## the reaction SiCl2OCH(CH2N(CH3)2)(CH3)* → dmap* + SiCl2* on Ni/Si-terminated NiSi(010) (axes b < a < c), dmap: 1-dimethylamino-2-propoxide
harmonic transition-state theory on optB88-vdW//rev-vdW-DF2 results
remark: the same calculation in rev-vdW-DF2 missed its lab check on barriers; the surface itself rearranges
log10 of the forward rate constant in s⁻¹ (200 °C): 8.2
log10 of the forward rate constant in s⁻¹ (300 °C): 9.1
log10 of the forward rate constant in s⁻¹ (400 °C): 9.8

## surface scission of the Co–CH$_{3}$N(CH$_{2}$)CH$_{2}$CH$_{2}$N(CH$_{3}$)CH$_{3}$ bond, Co(CH$_{3}$N(CH$_{2}$)CH$_{2}$CH$_{2}$N(CH$_{3}$)CH$_{3}$)* → Co* + CH$_{3}$N(CH$_{2}$)CH$_{2}$CH$_{2}$N(CH$_{3}$)CH$_{3}$*, on CoSi(100) with mixed Co/Si termination
harmonic transition-state theory on RPBE//rev-vdW-DF2 results
remark: DFT didn't follow the whole path
log10 of the forward rate constant in s⁻¹ (200 °C): -9.1
log10 of the forward rate constant in s⁻¹ (300 °C): -5.3
log10 of the forward rate constant in s⁻¹ (400 °C): -2.6
log10 of the backward rate constant in s⁻¹ (300 °C, per site at unit coverages): 2.2

## the reaction SiF2N(CH3)2* → SiFN(CH3)2* + F* on Si-terminated tetragonal MoSi2(112)
harmonic transition-state theory on rev-vdW-DF2 results
remark: this method missed its lab check on barriers
log10 of the forward rate constant in s⁻¹ (200 °C): 5.5
log10 of the forward rate constant in s⁻¹ (300 °C): 6.8
log10 of the forward rate constant in s⁻¹ (400 °C): 7.8

## the reaction Nb(CH3)3Cl2* + H* → Nb(CH3)3Cl* + HCl* on Si-terminated NbSi2(10-12)
harmonic transition-state theory on RPBE//rev-vdW-DF2 results
remark: a lower path, on which other bonds change too, may exist
log10 of the forward rate constant in s⁻¹ (200 °C, per site at unit coverages): -2.6
log10 of the forward rate constant in s⁻¹ (300 °C, per site at unit coverages): 0.3
log10 of the forward rate constant in s⁻¹ (400 °C, per site at unit coverages): 2.4
log10 of the backward rate constant in s⁻¹ (300 °C, per site at unit coverages): 0.8

## CH$_{3}$NH* → CH$_{3}$* + NH* step on ruthenium/silicon-terminated CsCl-type RuSi(110)
harmonic transition-state theory on optB88-vdW//rev-vdW-DF2 results
remark: the same calculation in rev-vdW-DF2 missed its lab check on barriers
log10 of the forward rate constant in s⁻¹ (200 °C): -5.1
log10 of the forward rate constant in s⁻¹ (300 °C): -1.9
log10 of the forward rate constant in s⁻¹ (400 °C): 0.3
log10 of the backward rate constant in s⁻¹ (300 °C, per site at unit coverages): -3.4

## CH$_{3}$C(O)CH$_{2}$O* → CH$_{2}$C(O)CH$_{2}$O* + H* on Cu(111)
harmonic transition-state theory on RPBE//rev-vdW-DF2 results
log10 of the forward rate constant in s⁻¹ (200 °C): -2.6
log10 of the forward rate constant in s⁻¹ (300 °C): 0.0
log10 of the forward rate constant in s⁻¹ (400 °C): 1.7
log10 of the backward rate constant in s⁻¹ (300 °C, per site at unit coverages): 8.7

## CHCCH* → CHCC* + H* on Mo(321)
harmonic transition-state theory on r²SCAN+rVV10//rev-vdW-DF2 results
remark: the same calculation in rev-vdW-DF2 missed its lab check on barriers
log10 of the forward rate constant in s⁻¹ (200 °C): 7.1
log10 of the forward rate constant in s⁻¹ (300 °C): 8.3
log10 of the forward rate constant in s⁻¹ (400 °C): 9.1
log10 of the backward rate constant in s⁻¹ (300 °C, per site at unit coverages): 2.3

## CH$_{2}$NH$_{2}$* → CH$_{2}$NH* + H* on Co(0001)
harmonic transition-state theory on optB88-vdW//rev-vdW-DF2 results
remark: the same calculation in rev-vdW-DF2 missed its lab check on barriers
log10 of the forward rate constant in s⁻¹ (200 °C): 3.6
log10 of the forward rate constant in s⁻¹ (300 °C): 5.2
log10 of the forward rate constant in s⁻¹ (400 °C): 6.4
log10 of the backward rate constant in s⁻¹ (300 °C, per site at unit coverages): 2.9

## scission of surface-bound CCCCC into surface-bound CCC and C2 on Ir(111)
harmonic transition-state theory on RPBE//rev-vdW-DF2 results
log10 of the forward rate constant in s⁻¹ (200 °C): -5.2
log10 of the forward rate constant in s⁻¹ (300 °C): -2.1
log10 of the forward rate constant in s⁻¹ (400 °C): 0.1
log10 of the backward rate constant in s⁻¹ (300 °C, per site at unit coverages): 2.0

## the reaction SiCl3N(CH3)2* → SiCl2N(CH3)2* + Cl* on Si-terminated PtSi(011) (axes b < a < c)
harmonic transition-state theory on r²SCAN+rVV10//rev-vdW-DF2 results
remark: the same calculation in rev-vdW-DF2 missed its lab check on barriers
log10 of the forward rate constant in s⁻¹ (200 °C): 6.6
log10 of the forward rate constant in s⁻¹ (300 °C): 7.6
log10 of the forward rate constant in s⁻¹ (400 °C): 8.4
log10 of the backward rate constant in s⁻¹ (300 °C, per site at unit coverages): -7.1
log10 of the reaction probability per collision from the gas (300 °C): -1.9

## reaction Ru(cyclo[CCHCHCHCH])(Cp)* → Ru(Cp)* + cyclo[CCHCHCHCH]* on Ru(10-11)
harmonic transition-state theory on optB88-vdW//rev-vdW-DF2 results
remark: the same calculation in rev-vdW-DF2 missed its lab check on barriers
log10 of the forward rate constant in s⁻¹ (200 °C): 6.5
log10 of the forward rate constant in s⁻¹ (300 °C): 7.6
log10 of the forward rate constant in s⁻¹ (400 °C): 8.4
log10 of the backward rate constant in s⁻¹ (300 °C, per site at unit coverages): 7.0

## fragmentation of surface-bound Al(CH$_{3}$CH(CH$_{2}$)CH$_{3}$)3I into Al(CH$_{3}$CH(CH$_{2}$)CH$_{3}$)2I and CH$_{3}$CH(CH$_{2}$)CH$_{3}$ adsorbates on the aluminum-terminated (110) face of Al$_{3}$Ta
harmonic transition-state theory on optB88-vdW//rev-vdW-DF2 results
remark: the same calculation in rev-vdW-DF2 missed its lab check on barriers; only an estimate, as no saddle converged
log10 of the forward rate constant in s⁻¹ (200 °C): 6.2
log10 of the forward rate constant in s⁻¹ (300 °C): 7.2
log10 of the forward rate constant in s⁻¹ (400 °C): 7.9
log10 of the backward rate constant in s⁻¹ (300 °C, per site at unit coverages): 5.1

## SiHCl$_{3}$* dissociation to SiCl$_{3}$* + H* on Si-terminated IrSi(011) (cell axes ordered b < a < c)
harmonic transition-state theory on r²SCAN+rVV10//rev-vdW-DF2 results
remark: the same calculation in rev-vdW-DF2 missed its lab check on barriers
log10 of the forward rate constant in s⁻¹ (200 °C): 11.9
log10 of the forward rate constant in s⁻¹ (300 °C): 11.9
log10 of the forward rate constant in s⁻¹ (400 °C): 11.9
log10 of the backward rate constant in s⁻¹ (300 °C, per site at unit coverages): -2.2
log10 of the reaction probability per collision from the gas (300 °C): -0.1

## CNH$_{2}$* ⟶ CNH* + H* at the Si-terminated (011) facet of RhSi (MnP structure type, lattice constants b < a < c)
harmonic transition-state theory on RPBE//rev-vdW-DF2 results
log10 of the forward rate constant in s⁻¹ (200 °C): 2.6
log10 of the forward rate constant in s⁻¹ (300 °C): 4.4
log10 of the forward rate constant in s⁻¹ (400 °C): 5.7
log10 of the backward rate constant in s⁻¹ (300 °C, per site at unit coverages): 3.9

## reaction Ni(CO)4* → Ni(CO)3* + CO* on Al/Ni-terminated NiAl(110) precovered with 4.3 CO per nm², 0.94 nm² cell
harmonic transition-state theory on RPBE//rev-vdW-DF2 results
remark: an adsorbed state may be short-lived; it may split as it lands; may be too fast, as any rise to the separated fragments isn't counted; the reactant is unbound in this method, so this means little
log10 of the forward rate constant in s⁻¹ (200 °C): 12.0
log10 of the forward rate constant in s⁻¹ (300 °C): 12.1
log10 of the forward rate constant in s⁻¹ (400 °C): 12.3

## the reaction Ta((CH3)3CNH)N* → Ta((CH3)3CN)N* + H* on N-terminated ε-TaN(10-11)
harmonic transition-state theory on r²SCAN+rVV10//rev-vdW-DF2 results
remark: the same calculation in rev-vdW-DF2 missed its lab check on barriers; the barrier may be too low, as DFT didn't follow the whole path
log10 of the forward rate constant in s⁻¹ (200 °C): 4.1
log10 of the forward rate constant in s⁻¹ (300 °C): 5.8
log10 of the forward rate constant in s⁻¹ (400 °C): 7.0
log10 of the backward rate constant in s⁻¹ (300 °C, per site at unit coverages): -2.1

## reaction AlH(N(CH3)2)2* → AlH(N(CH3)2)* + N(CH3)2* on Al-terminated Al3Ti(110)
harmonic transition-state theory on optB88-vdW//rev-vdW-DF2 results
remark: the same calculation in rev-vdW-DF2 missed its lab check on barriers
log10 of the forward rate constant in s⁻¹ (200 °C): 3.5
log10 of the forward rate constant in s⁻¹ (300 °C): 5.4
log10 of the forward rate constant in s⁻¹ (400 °C): 6.6
log10 of the backward rate constant in s⁻¹ (300 °C, per site at unit coverages): 6.3
log10 of the reaction probability per collision from the gas (300 °C): 0.0

## the reaction Al(N(CH3)2)2(acac)* → Al(N(CH3)2)2* + acac* on Al-terminated RuAl(100), acac: acetylacetonate
harmonic transition-state theory on rev-vdW-DF2 results
remark: this method missed its lab check on barriers
log10 of the forward rate constant in s⁻¹ (200 °C): -5.7
log10 of the forward rate constant in s⁻¹ (300 °C): -2.5
log10 of the forward rate constant in s⁻¹ (400 °C): -0.3
log10 of the backward rate constant in s⁻¹ (300 °C, per site at unit coverages): 5.1
log10 of the reaction probability per collision from the gas (300 °C): 0.0

## reaction Al(EtCp)Cl* → AlCl* + (EtCp)* on Al/Ir-terminated IrAl(110)
harmonic transition-state theory on RPBE//rev-vdW-DF2 results
log10 of the forward rate constant in s⁻¹ (200 °C): 10.8
log10 of the forward rate constant in s⁻¹ (300 °C): 11.2
log10 of the forward rate constant in s⁻¹ (400 °C): 11.5
log10 of the backward rate constant in s⁻¹ (300 °C, per site at unit coverages): 9.6

## formation of 2 carbon adatoms from surface-bound C2 on the Si-terminated (111) facet of NiSi$_{2}$
harmonic transition-state theory on rev-vdW-DF2 results
remark: this method missed its lab check on barriers; the surface itself rearranges; a much lower path may exist
log10 of the forward rate constant in s⁻¹ (200 °C): -16.9
log10 of the forward rate constant in s⁻¹ (300 °C): -11.7
log10 of the forward rate constant in s⁻¹ (400 °C): -8.1
log10 of the backward rate constant in s⁻¹ (300 °C, per site at unit coverages): 4.4

## scission of surface-bound Ti(CH$_{3}$)(NH$_{3}$)Cl$_{3}$ into surface-bound Ti(NH$_{3}$)Cl$_{3}$ and CH$_{3}$ on the N/Ti termination of TiN(100)
harmonic transition-state theory on r²SCAN+rVV10//rev-vdW-DF2 results
remark: the same calculation in rev-vdW-DF2 missed its lab check on barriers
log10 of the forward rate constant in s⁻¹ (200 °C): -1.3
log10 of the forward rate constant in s⁻¹ (300 °C): 1.2
log10 of the forward rate constant in s⁻¹ (400 °C): 3.0
log10 of the backward rate constant in s⁻¹ (300 °C, per site at unit coverages): 6.5

## dissociation of adsorbed SiBr$_{3}$CH$_{3}$ into adsorbed SiBr$_{3}$ and CH$_{3}$ on Si-terminated C49 TiSi$_{2}$(021) (lattice parameters a < c < b)
harmonic transition-state theory on optB88-vdW//rev-vdW-DF2 results
remark: the same calculation in rev-vdW-DF2 missed its lab check on barriers
log10 of the forward rate constant in s⁻¹ (200 °C): -4.4
log10 of the forward rate constant in s⁻¹ (300 °C): -1.3
log10 of the forward rate constant in s⁻¹ (400 °C): 0.9
log10 of the backward rate constant in s⁻¹ (300 °C, per site at unit coverages): -7.5
log10 of the reaction probability per collision from the gas (300 °C): -13.7

## surface reaction Mo(NH$_{2}$)Cl$_{4}$(ads) → MoCl$_{4}$(ads) + NH$_{2}$(ads) on Mo/N-terminated β-Mo$_{2}$N(001)
harmonic transition-state theory on rev-vdW-DF2 results
remark: this method missed its lab check on barriers
log10 of the forward rate constant in s⁻¹ (200 °C): 4.1
log10 of the forward rate constant in s⁻¹ (300 °C): 5.7
log10 of the forward rate constant in s⁻¹ (400 °C): 6.8
log10 of the backward rate constant in s⁻¹ (300 °C, per site at unit coverages): 3.4

## reaction (Cp)* → cyclo[CCHCHCHCH]* + H* on Rh(111) precovered with 4.0 CO per nm², 1.01 nm² cell
harmonic transition-state theory on r²SCAN+rVV10//rev-vdW-DF2 results
remark: the same calculation in rev-vdW-DF2 missed its lab check on clean surfaces' barriers; the slab's lower magnetic state isn't used
log10 of the forward rate constant in s⁻¹ (200 °C): 1.5
log10 of the forward rate constant in s⁻¹ (300 °C): 3.6
log10 of the forward rate constant in s⁻¹ (400 °C): 5.1
log10 of the backward rate constant in s⁻¹ (300 °C, per site at unit coverages): 9.2